Simulation summary

Q: What does GGA-PBEsol give for gamma′-AlCo3 ((001) plane strained biaxially by +1.5%)?
A: The magnetic moment is 0.94 μ_B/atom.

Task: estimate the GW (G₀W₀@PBE) result for ScYAl2O6 [P-3m1, no. 164].
Answer: theoretical bandgap energy 5.81 eV

Q: What does GGA-PBEsol give for CrBO4 [I-4, no. 82]?
A: The formation energy is -2.00 eV per atom.

Q: What does r²SCAN give for Ta2Pt [I4/mmm, no. 139]?
A: The lattice parameter a is 2.825 Å, the c is 12.72 Å, the ρ is 18.22 g cm⁻³ and the mean nearest-neighbour distance is 2.825 Å.

Q: What does DFT-LDA give for AsSeCl [P2_1/m, no. 11]?
A: The B_0 is 31 GPa.

Q: What does HSE give for Cu2HgGeS2Te2 [C2]?
A: The theoretical bandgap energy is 0.65 eV.

Task: estimate the r²SCAN result for NaLi2AcP2 [P-3m1, no. 164] (under uniaxial strain of +1.6% in the [0001] direction).
Answer: absorption edge at α = 10 μm⁻¹ 1.818 eV, optical reflectivity at a wavelength of 589 nm 32.05 %, optical constant n at 589 nm 3.434, optical constant k at λ = 589 nm 0.745, optical constant n at 193 nm 1.338 and optical constant k at λ = 193 nm 2.418

Q: What does MACE-MPA-0 (machine-learned potential) give for Nb2Os3Co [R-3m, no. 166]?
A: The formation energy is -0.10 eV per atom.

Q: What does HSE12s give for InGa3N3Sb [Cm, no. 8] (keeping the InAl3N3Sb lattice)?
A: The theoretical bandgap energy is 0.00 eV.

Q: What does r²SCAN give for LiNbPt2 [P4/mmm, no. 123]?
A: The average volume per atom is 14.6 Å^3/atom.

Q: What does r2SCAN+SOC give for MgAgCd2Te4 [Ama2, no. 40] (remark: doubtful: it includes the strain energy of another functional's geometry)?
A: The formation energy is -0.50 eV per atom.

Task: estimate the r2SCAN+rVV10 result for TlI-type SnS (under uniaxial strain of +0.8% in the [010] direction).
Answer: absorption edge at α = 10 μm⁻¹ 1.476 eV, optical reflectivity at a wavelength of 589 nm 48.76 %, optical constant n at 589 nm 5.072, optical constant k at λ = 589 nm 1.649, optical constant n at 193 nm 1.265 and optical constant k at λ = 193 nm 2.106
In experiments on unstrained SnS (orthorhombic), the refractive index is 3.6 (single crystal, infrared, extrapolated to zero wavelength, excluding lattice and free-carrier parts, infrared reflection).

Task: estimate the GGA-PBEsol result for LaSeCl [Pnma, no. 62].
Answer: formation energy -2.25 eV per atom

Task: estimate the SevenNet-l3i5 (machine-learned potential) result for LuCuO2 [R-3m, no. 166].
Answer: average volume per atom 14.5 Å^3/atom

Q: What does rVV10 give for MgCu2Cl6 [C2/m, no. 12]?
A: The average volume per atom is 21.3 Å^3/atom.

Task: estimate the HSE result for La4Pt2Pd2As3P [C2] (+2% biaxial strain in the (001) plane).
Answer: theoretical bandgap energy 0.00 eV

Q: What does PET-MAD-S 1.6 (machine-learned potential) give for Sn3GeSi10 [R3m, no. 160]?
A: The B_0 is 72 GPa.

Q: What does GGA-PBEsol give for Fe12GaGe3 [Imm2] (spins ferromagnetic)?
A: The average volume per atom is 11.5 Å^3/atom.

Task: estimate the r²SCAN result for Ba2Ga2O5 [Imma, no. 74].
Answer: absorption edge at α = 10 μm⁻¹ 4.073 eV, optical reflectivity at a wavelength of 589 nm 14.58 %, optical constant n at 589 nm 2.231, optical constant k at λ = 589 nm 0.086, optical constant n at 193 nm 2.348 and optical constant k at λ = 193 nm 0.587

Task: estimate the r2SCANh result for CaSnO3 [P4/mbm, no. 127].
Answer: theoretical lowest direct bandgap 4.024 eV and median of the energy distribution of optical transitions 10.21 eV

Task: estimate the GGA-PBEsol result for Au2RuBr6 [R-3] (remark: doubtful: it includes the strain energy of another functional's geometry).
Answer: formation energy -0.25 eV per atom

Task: estimate the HSE result for In4N2PAs [P3m1, no. 156].
Answer: near-Fermi-level density of states (DOS, window half-width ≈ 0.2 eV) 0.064 states/eV per atom

Task: estimate the HSE result for SnPtO4 [P2/m, no. 10] (remark: doubtful: it includes the strain energy of another functional's geometry).
Answer: formation energy -1.11 eV per atom

Task: estimate the PET-OMat-S (machine-learned potential) result for TaTiVMo5 [I4mm].
Answer: min. optical phonon freq. at Γ (imag. as negative) 126.1 cm^-1